Calculated properties

crystal	symmetry	theory	remark	ΔE_mix vs. P3̄ SrSiV₂O₈ and P3̄ SrSiBi₂O₈ [meV per atom]
SrSiVBiO₈	P3, #143	HSE06	doubtful: the cell and its end members may not have kept one structure	35.37